DFT results

Compound & Space group & Case & Method & Remark & Result \\
\hline
HAsSe₃ & R3̄, No. 148 & - & RPBE+D3 & - & mean density of states in a window of roughly ±0.2 eV centred on EF 0.489 states/eV per atom \\
InGaBi2 & P3m1 & - & DFT-PBEsol & - & mean density of states in a window of roughly ±0.2 eV centred on EF 0.097 states/eV per atom; isotropic shear modulus μ (Hill approximation) 16.92 GPa; Young's modulus E in the Hill approximation 44.26 GPa; elastic constant C11 61.44 GPa; elastic constant C12 29.41 GPa; elastic constant C13 22.02 GPa \\
BiRuO₃ & R3c, No. 161 & ε_biax = -3% in the (0001) plane & DFT-PBE & - & mean density of states in a window of roughly ±0.2 eV centred on EF 0.783 states/eV per atom; E_strained − E_unstrained 16.35 meV atom⁻¹; average in-plane stress (tensile positive) -5.299 GPa \\
Mn₂CoNi & Fm3̄m, No. 225 & external pressure of 6 GPa & DFT (LDA) & - & mean density of states in a window of roughly ±0.2 eV centred on EF 1.524 states/eV per atom; spin polarisation near the Fermi level 8.00 %; max. atomic spin moment ms 2.751 μ_B \\
PtCo2Ni & P3m1 & - & DFT-PBEsol & - & mean density of states in a window of roughly ±0.2 eV centred on EF 0.878 states/eV per atom; average vF 3.546 10⁵ m/s; spin polarisation near the Fermi level -60.26 %; max. atomic spin moment ms 1.752 μ_B \\
CuCo₂AlO₄ & C2/m, No. 12 & ε_biax = -1.5% in the (001) plane & DFT-PBEsol & - & mean density of states in a window of roughly ±0.2 eV centred on EF 0.328 states/eV per atom; E_strained − E_unstrained 5.445 meV atom⁻¹; average in-plane stress (tensile positive) -5.721 GPa \\
SrAg2ZrSn2 & R3m & -0.8% biaxial strain in the (0001) plane & AM05 & - & mean density of states in a window of roughly ±0.2 eV centred on EF 0.199 states/eV per atom; E_strained − E_unstrained 1.290 meV atom⁻¹; average in-plane stress (tensile positive) -1.032 GPa \\
Ta₂WS₆ & Cm, No. 8 & - & r2SCAN+rVV10 & - & mean density of states in a window of roughly ±0.2 eV centred on EF 0.507 states/eV per atom \\
PtPdGe₂ & Pmc2₁, No. 26 & - & DFT-PBEsol & - & mean density of states in a window of roughly ±0.2 eV centred on EF 0.256 states/eV per atom \\
Cd₃B₂Ge₃C₂ & P6̄m2, No. 187 & - & PW91 & - & mean density of states in a window of roughly ±0.2 eV centred on EF 0.339 states/eV per atom \\
FeB-type titanium monosilicide & Pnma, No. 62 & - & DFT-PBE & - & mean density of states in a window of roughly ±0.2 eV centred on EF 0.284 states/eV per atom \\
RuNiCuAl₃ & Amm2, No. 38 & - & DFT-PBEsol & - & mean density of states in a window of roughly ±0.2 eV centred on EF 0.412 states/eV per atom \\
MgCdCu₂O₄ & P4mm, No. 99 & external pressure of 5 GPa & r2SCAN+rVV10 & - & mean density of states in a window of roughly ±0.2 eV centred on EF 0.240 states/eV per atom \\
SiZrSnS6 & P3m1 & - & DFT-PBEsol & - & mean density of states in a window of roughly ±0.2 eV centred on EF 0.329 states/eV per atom \\
TiTaSiGe & Pmmm, No. 47 & -4.5% biaxial strain in (001), no Poisson relaxation & DFT-PBEsol & doubtful: the average over energy may be far from the value at the Fermi level itself, and can even change the other way & mean density of states in a window of roughly ±0.2 eV centred on EF 0.483 states/eV per atom \\
HfZrC₂ & R3̄m, No. 166 & ε_biax = +2% in the (0001) plane & DFT-PBE & - & mean density of states in a window of roughly ±0.2 eV centred on EF 0.144 states/eV per atom; E_strained − E_unstrained 15.81 meV atom⁻¹; average in-plane stress (tensile positive) 9.701 GPa \\
Fe₂CoPdNi₄ & C2/m, No. 12 & [010] axis strained uniaxially by +0.75% & DFT-PBE & - & mean density of states in a window of roughly ±0.2 eV centred on EF 0.759 states/eV per atom; spin polarisation near the Fermi level -59.63 %; max. atomic spin moment ms 2.909 μ_B; E_strained − E_unstrained 0.281 meV atom⁻¹; uniaxial stress (tension positive) 1.105 GPa \\
hcp elemental silver & - & ε_biax = -2% in the (0001) plane & LDA (VWN) & - & mean density of states in a window of roughly ±0.2 eV centred on EF 0.286 states/eV per atom; average vF 13.15 10⁵ m/s \\
K₂RuCl₃Br₃ & R3m, No. 160 & ε_biax = +2% in the (0001) plane & DFT-PBE & - & mean density of states in a window of roughly ±0.2 eV centred on EF 0.661 states/eV per atom; spin polarisation near the Fermi level -99.99 %; max. atomic spin moment ms 1.427 μ_B; E_strained − E_unstrained 1.246 meV atom⁻¹; average in-plane stress (tensile positive) 0.371 GPa \\
NbW₂CN₂ & P6̄m2, No. 187 & [0001] axis strained uniaxially by +2.4% & LDA (VWN) & - & mean density of states in a window of roughly ±0.2 eV centred on EF 0.305 states/eV per atom \\
AgNiO₄ & Amm2, No. 38 & - & DFT-PBEsol & - & mean density of states in a window of roughly ±0.2 eV centred on EF 0.497 states/eV per atom \\
TiIn3O6 & R3 & +3.6% uniaxial strain along [11-20], other dimensions held & DFT-PBEsol & - & mean density of states in a window of roughly ±0.2 eV centred on EF 0.329 states/eV per atom; spin polarisation near the Fermi level 15.95 %; max. atomic spin moment ms 0.110 μ_B; E_strained − E_unstrained 12.67 meV atom⁻¹; uniaxial stress (tension positive) 8.684 GPa \\
SrInBi & P63/mmc & - & DFT-PBEsol & - & mean density of states in a window of roughly ±0.2 eV centred on EF 0.466 states/eV per atom \\
Sr₂TiFeO₆ & Fm3̄m, No. 225 & constrained to the Sr₂RuFeO₆ lattice & DFT-PBEsol & - & mean density of states in a window of roughly ±0.2 eV centred on EF 0.340 states/eV per atom; spin polarisation near the Fermi level -95.68 %; max. atomic spin moment ms 1.558 μ_B \\
NiCoSi₄ & R3̄m, No. 166 & constrained to the RuCoSi₄ lattice & DFT (LDA) & - & mean density of states in a window of roughly ±0.2 eV centred on EF 0.219 states/eV per atom \\
Ba₂AlTaSe₆ & P4/mmm, No. 123 & - & MS2 & - & mean density of states in a window of roughly ±0.2 eV centred on EF 0.183 states/eV per atom \\
YNiPb3 & Cmmm & - & DFT-PBE & - & mean density of states in a window of roughly ±0.2 eV centred on EF 0.426 states/eV per atom \\
TiMo₆Al & Pm3̄, No. 200 & [111] axis strained uniaxially by +3% & DFT-PBE & - & mean density of states in a window of roughly ±0.2 eV centred on EF 0.715 states/eV per atom; E_strained − E_unstrained 7.991 meV atom⁻¹; uniaxial stress (tension positive) 5.667 GPa \\
Ti₃VSi₂Ge₂ & Pmmm, No. 47 & ε_biax = -1.6% in the (001) plane & DFT-r2SCAN & doubtful: the average over energy may be far from the value at the Fermi level itself, and can even change the other way & mean density of states in a window of roughly ±0.2 eV centred on EF 0.578 states/eV per atom \\
RuCoSi₄ & R3̄m, No. 166 & external pressure of 2.5 GPa & DFT (LDA) & - & mean density of states in a window of roughly ±0.2 eV centred on EF 0.348 states/eV per atom \\
HfMoN2 & P-3m1 & -1.5% biaxial strain in the (0001) plane & DFT-PBE & - & mean density of states in a window of roughly ±0.2 eV centred on EF 0.252 states/eV per atom; average vF 3.908 10⁵ m/s; E_strained − E_unstrained 8.703 meV atom⁻¹; average in-plane stress (tensile positive) -8.723 GPa \\
In₄S₃Te₃ & Immm, No. 71 & external pressure of 2 GPa & r2SCAN+rVV10 & - & mean density of states in a window of roughly ±0.2 eV centred on EF 0.413 states/eV per atom \\